Computed values

compound, system, functional, remark, binding energy to the wall (positive if they attract) [eV], size of its energy difference between the two domains [eV]
yttrium substituted on the hafnium site at the 180° domain wall on (010) in ferroelectric Pca2_1 HfO2, "with the tetragonal pattern kept and the polar layers in register, at +1% biaxial strain across the polar axis, charge -1, defect at (0, 0, 0) of the non-polar parent's cell, one defect per 53 Å² of wall", PBEsol on r2SCAN+rVV10 geometries, "not checked against measurements; uncorrected for its images' field, which can attract the wall", 0.018, 0.000